First-principles data

formula; symmetry; system; functional; remark; result; measured
Ti2ZrZn; P4mm; -; HSE06; -; "mean density of states in a window of roughly ±0.2 eV centred on E_F 0.800 states/eV per atom; mean magnitude of the group velocity on the Fermi surface 3.380 10⁵ m/s"; -
HfCuSiP; P4/nmm; -; rMS-RPBEl; -; mean density of states in a window of roughly ±0.2 eV centred on E_F 0.161 states/eV per atom; -
NbRh2Hg; I4/mmm; -; HSE06; -; "mean density of states in a window of roughly ±0.2 eV centred on E_F 0.343 states/eV per atom; mean magnitude of the group velocity on the Fermi surface 6.872 10⁵ m/s; polycrystalline shear modulus in the Voigt-Reuss-Hill approximation 85.46 GPa; Hill-averaged Young's modulus 227.6 GPa; C11 281.8 GPa; C12 183.4 GPa"; -
VReSb4; Cm; -; HSE06; -; mean density of states in a window of roughly ±0.2 eV centred on E_F 0.179 states/eV per atom; -
YbHgSn; P63mc; -; optB86b-vdW; doubtful; mean density of states in a window of roughly ±0.2 eV centred on E_F 0.178 states/eV per atom; -
HfRu2B2; I4/mmm; at 4 GPa; WC; -; mean density of states in a window of roughly ±0.2 eV centred on E_F 0.597 states/eV per atom; -
Al3N2As; P3m1; -; AM05; -; mean density of states in a window of roughly ±0.2 eV centred on E_F 0.197 states/eV per atom; -
ordered Hf0.25Zr0.5Ti0.25N; P-6m2; -; r²SCAN+SOC; -; mean density of states in a window of roughly ±0.2 eV centred on E_F 0.289 states/eV per atom; -
PdAlTe4; C2/m; -1.6% biaxial strain in the (001) plane; r²SCAN+SOC; -; mean density of states in a window of roughly ±0.2 eV centred on E_F 0.403 states/eV per atom; -
CuRh2; P-3m1; on the lattice of IrRh2; vdW-DF2; -; "mean density of states in a window of roughly ±0.2 eV centred on E_F 1.570 states/eV per atom; mean magnitude of the group velocity on the Fermi surface 3.014 10⁵ m/s"; -
Heusler MnCo2Si; -; -0.5% (001) biaxial strain; HSE06; -; "mean density of states in a window of roughly ±0.2 eV centred on E_F 0.221 states/eV per atom; spin polarisation in the vicinity of the Fermi level 57.39 %; largest single-site spin moment (m_max) 3.464 μ_B; strain-induced change in total energy 0.648 meV per atom; average in-plane stress (tensile positive) -1.752 GPa"; unstrained MnCo2Si (Heusler, Fm-3m): ordered moment 3.57 μB (for Mn)
MnPd7; Fm-3m; using the MnFe7 cell parameters; HSE06; -; "mean density of states in a window of roughly ±0.2 eV centred on E_F 0.495 states/eV per atom; spin polarisation in the vicinity of the Fermi level -71.14 %; largest single-site spin moment (m_max) 4.358 μ_B"; -